Calculated properties

Q: What does r2SCAN give for Li2AgF6 [P-1]?
A: The ρ_calc is 3.42 g/cm^3, the energy relative to competing phases is 71 meV/atom and the cohesive energy of the solid is 3.16 eV per atom.

Q: What does r2SCAN+U give for Ni3CuO4 [I4/mmm]?
A: The largest atomic magnetic moment is 1.66 μ_B, the magnetisation μ0M is 0.00 T and the absolute DOS spin polarization at EF is 0.00 %.